Simulation summary

[optB86b-vdW] SnGeSi4O12 (C222, #21): mean electron effective mass = 0.80 electron masses
[GGA-PBE] HfTiGe2Si2 (C2, #5), (100) slab, thickness t = 6.5 Å: work function = 4.13 eV
[GGA-PBE] InAlGa2O6 (R3): volume = 10.4 Å³ per atom
[SevenNet-l3i5+D3(BJ) (machine-learned potential)] arsenic selenide (As2Se3) (C2/m, #12), neutral point defect Vac_Se (site 1 of 3), As-rich case, periodic cell with 30 atoms: formation energy = 1.10 eV
[DFT-LDA] ZrPbH3 (Cmcm, #63): density of states within about 0.4 eV of the Fermi level = 0.225 states/eV per atom
[GGA-PBEsol] Ge3CSi12 (I-4m2, #119): density = 3.074 g/cm³, mean distance to the nearest neighbour = 2.236 Å, lattice constant a = 7.569 Å, lattice constant c = 10.69 Å, mean distance from Ge to its 4 nearest neighbours = 2.372 Å, mean distance from C to its 4 nearest neighbours = 2.063 Å
[GGA-PBEsol] ordered Zr0.5Ti0.5N (R-3m, #166), (10-10) slab, thickness t = 4.5 Å: density of states within about 0.2 eV of the Fermi level = 0.469 states/eV per atom
[SevenNet-0 (machine-learned potential)] VFeB2 (Amm2), (010) surface, 6.0 Å film: surface energy = 2.96 J/m²